First-principles data

compound	space group	system	theory	remark	result
InV2C	P6_3/mmc, hexagonal	-	DFT (LDA)	-	N(E) within ~0.2 eV of EF 0.646 states/eV per atom
ordered Hf0.25Zr0.75S2	I-42m, tetragonal	at 0.5 GPa	DFT-PBEsol	-	theoretical direct gap Eg,dir 0.981 eV
CoIn2Ag3O6	C2/m, monoclinic	-	DFT (LDA)	doubtful: it includes the strain energy of another functional's geometry	formation energy per atom -1.16 eV/atom
In3NP2	Pm, monoclinic	-2.4% isotropic strain within the (001) plane	DFT-r2SCAN	-	theoretical band gap 0.00 eV
ordered PtSi0.25Ge0.75	R3, rhombohedral	-	PET-OMat-S (machine-learned potential)	-	atomic volume 16.4 Å3/atom
Cd5MgSe3Te3	P3m1, trigonal	[0001] axis strained by +1%, remaining dimensions unchanged	HSE06@PBE	-	theoretical direct gap Eg,dir 0.997 eV
Ti6AlSiC4	P-6m2	-	PET-OMat-S (machine-learned potential)	-	formation energy per atom -0.84 eV/atom
Cs3BrI2	C2/m, monoclinic	at 6 GPa	PBE0@PBE	-	theoretical band gap 5.32 eV
Al3Ga2InN6	Cm, monoclinic	-	PET-MAD-S 1.6 (machine-learned potential)	-	formation energy per atom -1.03 eV/atom
CoZnCr4O8	F-43m	-	PBE+U	-	unit-cell edge length a 8.476 Å
HfP2S6	Fdd2	-1% biaxial strain in the (001) plane	HSE06@PBE	-	theoretical direct gap Eg,dir 3.485 eV
ZrTiSr2O6	P4/mmm, tetragonal	at 3 GPa	PET-OMAD-S (machine-learned potential)	-	atomic volume 12.7 Å3/atom
ordered ZnS0.5Te0.5	R3m, rhombohedral	-0.8% isotropic strain within the (0001) plane	Stillinger-Weber (force field)	-	atomic volume 24.1 Å3/atom
PdIrMn6	P-6m2, hexagonal	+1.6% uniaxial strain parallel to [0001]	DFT-PBE	-	N(E) within ~0.2 eV of EF 0.812 states/eV per atom; strain energy 4.309 meV per atom; uniaxial stress (+ tensile, − compressive) 7.106 GPa
ordered MgS0.5Se0.5	P-4m2, tetragonal	+3.6% (001) biaxial strain, out-of-plane dimension fixed	DFT-PBE	-	softest optical mode frequency at q = 0 (negative if unstable) 113.3 cm^-1; ε∞ (isotropic average) 4.366; long-wavelength index of refraction (isotropic average) 2.089; double refraction (ne − no) -0.005
AuInSn2	P-3m1	-	DFT-PBEsol	-	atomic volume 25.5 Å3/atom
Li4VCO6	C2	-	r²SCAN+rVV10	-	net spin moment 0.08 μB per atom
GeSc2Se2Te2	Pmm2, orthorhombic	-0.75% isotropic strain within the (010) plane	SevenNet-0 (machine-learned potential)	-	atomic volume 26.6 Å3/atom
HfYC2	R-3m, rhombohedral	lattice fixed to that of YNbC2	DFT-PBE	-	N(EF) 0.434 states/eV per atom; average band velocity magnitude at EF 6.395 10⁵ m/s
Al7SrBaGe	P4mm, tetragonal	+1% isotropic strain within the (001) plane	DFT-PBE	-	atomic volume 23.3 Å3/atom
MoZrN2	P4/mmm, tetragonal	-	MACE-MPA-0 (machine-learned potential)	-	VRH shear modulus G 91.30 GPa; Hill Young's modulus EH 247.3 GPa; elastic stiffness c11 395.7 GPa; elastic stiffness c12 289.7 GPa; elastic stiffness c13 155.2 GPa; elastic stiffness c33 553.1 GPa
ordered MoS1.75Se0.25	P3m1, trigonal	at 3 GPa	MACE-MPA-0+D3(BJ) (machine-learned potential)	-	atomic volume 17.4 Å3/atom
ordered In0.5Ga0.5Se	P-3m1, trigonal	-	PET-OMAD-S+D3(BJ) (machine-learned potential)	-	atomic volume 25.2 Å3/atom
RuLiGa2	Fm-3m	-	PET-OMAD-S (machine-learned potential)	-	bulk elastic modulus 118 GPa